Calculated properties

- InGaZnO₄ (amorphous, low density, 5.53 g/cm³), Ga atom (bonded to 4 O; 3.36 Å from the defect) at interstitial H (charge -1; as H on metal; nearest metals Ga at 1.5 Å, Ga at 2.5 Å, Ga at 2.6 Å, Zn at 3.2 Å and Ga at 3.4 Å): HSE06 on r²SCAN geometries (remark: such values missed their lab check; a learned potential made the glass; usually not the lowest form at this charge; includes a lasting rearrangement of the glass) ⁷¹Ga quadrupolar coupling constant C_Q -22.4 MHz
- amorphous phase of In-Ga-Zn-O with 1:2:1 cation stoichiometry, Ga atom (bonded to 4 O; 3.54 Å from the defect) at an O vacancy (charge 0; the missing O was bonded to 1 In and 2 Ga; nearest metals In at 1.6 Å, Ga at 1.7 Å, Ga at 2.1 Å, Ga at 3.5 Å and Ga at 3.7 Å): LAK on r²SCAN geometries (remark: such values missed their lab check; a learned potential made the glass) ⁷¹Ga quadrupolar coupling constant C_Q 16.0 MHz
- amorphous phase of In-Ga-Zn-O with 2:2:1 cation stoichiometry, Ga atom (bonded to 4 O at 1.80 to 1.89 Å) (the lower in coupling of 2 such), pristine, quenched model 4: LAK on r²SCAN geometries (remark: such values missed their lab check; a learned potential made the glass) ⁷¹Ga quadrupolar coupling constant C_Q -17.1 MHz
- In-Ga-O in the amorphous phase (In:Ga at. ratio 1:5), Ga atom (bonded to 5 O; 3.75 Å from the defect) at interstitial H (charge -1; as a hydroxyl; nearest metals Ga at 2.5 Å, Ga at 2.5 Å, Ga at 2.7 Å, Ga at 3.0 Å and Ga at 3.1 Å): DFT (r2SCAN) (remark: such values missed their lab check; a learned potential made the glass; metals trap two of the electrons, and in HSE06 such forms are almost never as stable as charge +1; includes a lasting rearrangement of the glass) ⁷¹Ga quadrupolar coupling constant C_Q -8.3 MHz, quadrupolar asymmetry parameter η_Q 0.21
- amorphous phase of In-Ga-Zn-O with 1:4:1 cation stoichiometry, Ga atom (bonded to 5 O; 3.72 Å from the defect) at an O vacancy (charge +2; the missing O was bonded to 1 In and 2 Ga; nearest metals In at 2.2 Å, Ga at 2.7 Å, Ga at 2.8 Å, In at 3.3 Å and Ga at 3.5 Å): DFT (r2SCAN) (remark: such values missed their lab check; a learned potential made the glass) ⁷¹Ga quadrupolar coupling constant C_Q -13.7 MHz, quadrupolar asymmetry parameter η_Q 0.62
- In-Ga-O in the amorphous phase (In:Ga at. ratio 1:1), Ga atom (bonded to 5 O at 1.83 to 2.08 Å), pristine, quenched model 3: HSE06 on r²SCAN geometries (remark: such values missed their lab check; a learned potential made the glass) ⁷¹Ga quadrupolar coupling constant C_Q -24.4 MHz
- amorphous In-Ga-Zn oxide (In:Ga:Zn = 3:1:2), Ga atom (bonded to 4 O; 3.76 Å from the defect) at an O vacancy (charge 0; the missing O was bonded to 2 In and 1 Ga; nearest metals Ga at 1.5 Å, In at 1.8 Å, In at 2.5 Å, Ga at 3.4 Å and Zn at 3.5 Å): DFT (r2SCAN) (remark: such values missed their lab check; a learned potential made the glass) ⁷¹Ga quadrupolar coupling constant C_Q -8.9 MHz, quadrupolar asymmetry parameter η_Q 0.70
- amorphous phase of In-Ga-Zn-O with 2:1:1 cation stoichiometry, Ga atom (bonded to 6 O; 3.97 Å from the defect) at an O vacancy holding two H (charge 0; as two H on metals; the missing O was bonded to 4 In; nearest metals In at 1.9 Å, In at 2.4 Å, In at 2.6 Å, In at 3.5 Å and In at 3.6 Å): HSE06 on r²SCAN geometries (remark: such values missed their lab check; a learned potential made the glass; includes a lasting rearrangement of the glass; the sign means little, as η is near 1) ⁷¹Ga quadrupolar coupling constant C_Q 6.9 MHz
- amorphous phase of In-Ga-Zn-O with 2:3:1 cation stoichiometry, Ga atom (bonded to 4 O; 2.72 Å from the defect) at interstitial H (charge +1; as a hydroxyl; nearest metals Ga at 2.6 Å, In at 2.6 Å, Ga at 2.7 Å, In at 2.8 Å and In at 3.0 Å): HSE06 on r²SCAN geometries (remark: such values missed their lab check; a learned potential made the glass) ⁷¹Ga quadrupolar coupling constant C_Q 16.3 MHz
- amorphous phase of In-Ga-Zn-O with 4:2:3 cation stoichiometry, Ga atom (bonded to 4 O; 3.19 Å from the defect) at interstitial H (charge -1; as H on metal; nearest metals Zn at 1.7 Å, Zn at 1.8 Å, In at 2.4 Å, In at 3.2 Å and Ga at 3.2 Å): LAK on r²SCAN geometries (remark: such values missed their lab check; a learned potential made the glass; usually not the lowest form at this charge; includes a lasting rearrangement of the glass) ⁷¹Ga quadrupolar coupling constant C_Q -12.3 MHz
- amorphous Ga-Zn oxide (Ga:Zn = 5:1), Ga atom (bonded to 4 O; 3.60 Å from the defect) at an O vacancy (charge +2; the missing O was bonded to 2 Ga and 1 Zn; nearest metals Ga at 2.0 Å, Zn at 2.4 Å, Ga at 2.9 Å, Ga at 3.0 Å and Ga at 3.1 Å): DFT (r2SCAN) (remark: such values missed their lab check; a learned potential made the glass; includes a lasting rearrangement of the glass) ⁷¹Ga quadrupolar coupling constant C_Q 16.3 MHz, quadrupolar asymmetry parameter η_Q 0.54
- amorphous phase of In-Ga-Zn-O with 2:1:2 cation stoichiometry, Ga atom (neighbours O at 1.85, 1.91, 1.94 and 1.96 Å; H at 1.69 Å; nearest metal Ga at 2.85 Å; 1.69 Å from the defect) at interstitial H (charge -1; as H on metal; nearest metals Ga at 1.7 Å, In at 1.9 Å, In at 3.0 Å, Ga at 3.0 Å and In at 3.2 Å): DFT (r2SCAN) (remark: such values missed their lab check; a learned potential made the glass; usually not the lowest form at this charge) ⁷¹Ga quadrupolar coupling constant C_Q 10.0 MHz, quadrupolar asymmetry parameter η_Q 0.09